DFT results

Task: estimate the ωB97M-V/SMD//B3LYP-D4 result for the wet chemical oxidation of the Si-Ge bond in SiGe (cluster model Si(GeH3)2(OH)-GeH3) by aqueous H2O2 (extra explicit H2O: 3, etchant: 1 mol/L, reaction type: multistep oxidation) (remark: this method missed its lab check; ωB97M-V's barriers for Ge and SiGe are far above those from measured etch rates).
Answer: Gibbs energy barrier at 25 °C (largest rise from the reactants or any minimum reached first) 91.2 kJ/mol, log10 of the Eyring rate per bond in s⁻¹ (25 °C, 1 mol/L of etchant) -3.2 and log10 of the second-order Eyring rate constant per bond in L mol⁻¹ s⁻¹ (25 °C, dilute limit) -3.2

Task: estimate the ωB97M-V/C-PCM//B3LYP-D4 result for hydrolysis of the Ge–O bond in the GeO2 cluster model GeCl3-OGeH3 by H2O in aqueous solution (microsolvated by 3 additional waters, in pure water, associative channel) (remark: this method missed its lab check; the vibrations don't confirm a saddle).
Answer: Gibbs energy barrier at 25 °C (largest rise from the reactants or any minimum reached first) 38.8 kJ/mol and log10 of the Eyring rate per bond in s⁻¹ (25 °C, in pure water) 6.0

Task: estimate the PBE0-D3(BJ)/SMD//B3LYP-D4 result for the aqueous cleavage of the Ge-F bond of Ge(OH)3-F by H2O2 (keeping its O-O bond) (microsolvated by 3 extra waters, 1 mol/L etchant, associative route) (remark: this method missed its lab check).
Answer: Gibbs energy barrier at 25 °C (largest rise from the reactants or any minimum reached first) 50.3 kJ/mol and log10 of the Eyring rate per bond in s⁻¹ (25 °C, 1 mol/L of etchant) 4.0

Q: What does ωB97M-V/C-PCM//B3LYP-D4 give for aqueous-phase scission of the silicon–oxygen bond in Si(OSiH3)(OH)2-OSiH3 (a molecular model for SiO2) by the H2F3⁻ ion (microsolvated by 3 extra waters, 1 mol/L etchant, associative route) (remark: this method missed its lab check)?
A: The Gibbs energy barrier at 25 °C (largest rise from the reactants or any minimum reached first) is 57.5 kJ/mol and the log10 of the Eyring rate per bond in s⁻¹ (25 °C, 1 mol/L of etchant) is 2.7.

Task: estimate the ωB97M-V/C-PCM//B3LYP-D4 result for the aqueous cleavage of the Zr-N bond of ZrF3-NHZr(OH)3 (a cluster model of the oxidised surface of a nitride of Zr) by water (3 further explicit waters, in pure water, hydrolysis) (remark: this method missed its lab check; the metal has fewer neighbors than in many solids, so may react far more easily than its film; the metal may hold too few waters; ωB97M-V's barriers on metals are below measured ones; forms with a further bridge, which can be much lower, were left out).
Answer: Gibbs energy barrier at 25 °C (largest rise from the reactants or any minimum reached first) 100.9 kJ/mol and log10 of the Eyring rate per bond in s⁻¹ (25 °C, in pure water) -4.9

Q: What does PBE0-D3(BJ)/SMD//B3LYP-D4 give for Si-Si bond cleavage in SiH(SiH3)(OH)-SiH3 (a cluster model of silicon) by HF2⁻ in aqueous solution (3 extra explicit H2O, [etchant] = 1 M, associative alternative to the lowest pathway found) (remark: this method missed its lab check)?
A: The Gibbs energy barrier at 25 °C (largest rise from the reactants or any minimum reached first) is 78.1 kJ/mol.

Task: estimate the ωB97M-V/SMD//B3LYP-D4 result for the oxidation of the Ge–Si bond in the SiGe cluster model Ge(SiH3)(OH)2-SiH3 by HO2⁻ in water (extra explicit H2O: 6, etchant: 1 mol/L, reaction type: multistep oxidation) (remark: this method missed its lab check; ωB97M-V's barriers for Ge and SiGe are far above those from measured etch rates).
Answer: Gibbs energy barrier at 25 °C (largest rise from the reactants or any minimum reached first) 20.0 kJ/mol, log10 of the Eyring rate per bond in s⁻¹ (25 °C, 1 mol/L of etchant) 9.3 and log10 of the second-order Eyring rate constant per bond in L mol⁻¹ s⁻¹ (25 °C, dilute limit) 9.3

Q: What does LC-ωPBE-D3(BJ)/SMD//B3LYP-D4 give for the aqueous cleavage of the Si-O bond of SiF3-OSO2OH (a cluster model of SiO2 in sulfuric acid) by acid hydrolysis with H3O⁺ (microsolvated by 3 extra waters, 1 mol/L etchant, associative route) (remark: this method missed its lab check; a lower path may exist; probably too high, as the hydronium must stay beside the bond)?
A: The Gibbs energy barrier at 25 °C (largest rise from the reactants or any minimum reached first) is 22.5 kJ/mol and the log10 of the Eyring rate per bond in s⁻¹ (25 °C, 1 mol/L of etchant) is 8.8.